DFT results

## Y7Ru2Bi2 [Imm2, orthorhombic]
r2SCAN results
max. atomic-sphere spin moment ms: 0.31 μB

## Rb3ScPu2S6 [C2/m, monoclinic]
r2SCAN+rVV10 results
max. atomic-sphere spin moment ms: 4.72 μB

## NaLiReCl6 [P-31c, trigonal]
r2SCAN results
max. atomic-sphere spin moment ms: 1.83 μB

## FrCmS2 [R-3m, rhombohedral]
r2SCAN+rVV10 results
max. atomic-sphere spin moment ms: 6.71 μB

## FeIr2Ge4 [C2/m]
r2SCAN results
max. atomic-sphere spin moment ms: 2.30 μB

## Zr3FeGa3 [C2/m, monoclinic]
r2SCAN results
max. atomic-sphere spin moment ms: 2.60 μB

## CoTiTeO6 [P-31c, trigonal]
r2SCAN+U results
max. atomic-sphere spin moment ms: 2.68 μB
average spin splitting within 1 eV below the valence band maximum: 0.023 eV
splitting between spin-up and spin-down bands averaged over the bottom 1 eV of empty states: 0.007 eV
altermagnetic stabilisation energy, min E_other − min EAM: 1.7 meV per magnetic atom

## Cs2RbHg3F12 [C2, monoclinic]
r2SCAN results
max. atomic-sphere spin moment ms: 0.29 μB

## LaFe3Al2 [P6/mmm, hexagonal]
r2SCAN results
max. atomic-sphere spin moment ms: 2.65 μB

## Ti2CrPtN [P4/mmm, tetragonal]
r2SCAN results
max. atomic-sphere spin moment ms: 2.30 μB

## Li2PbNiO4 [Imma, orthorhombic]
r2SCAN+U results
max. atomic-sphere spin moment ms: 1.70 μB
altermagnetic stabilisation energy, min E_other − min EAM: -8.4 meV per magnetic atom

## MnGa2O4 [I-4, tetragonal]
r2SCAN+U results
max. atomic-sphere spin moment ms: 4.11 μB
lab value: MnGa2O4 (cubic, Fd-3m): ordered moment = 3.6 μB (for Mn, 4.2 K)

## U3O8 [Cmcm, orthorhombic]
r2SCAN+U results
max. atomic-sphere spin moment ms: 0.90 μB

## CaTi2Sb2O [P4/mmm, tetragonal]
r2SCAN results
max. atomic-sphere spin moment ms: 0.45 μB

## VPdAu2 [P21/m, monoclinic]
r2SCAN results
max. atomic-sphere spin moment ms: 2.11 μB

## MgFeF4 [Cmmm, orthorhombic]
r2SCAN+U results
max. atomic-sphere spin moment ms: 3.48 μB